Simulation summary

ZnBeGe2N4 in Pc, No. 7
functional: HSE06
calculated least direct gap: 4.04 eV
calculated band gap with spin-orbit coupling: 4.04 eV
density: 5.60 g/cm³
energy above competing phases: 26 meV/atom

Mn6Si2B in P-62m, No. 189
functional: PBEsol
energy of formation: -0.33 eV per atom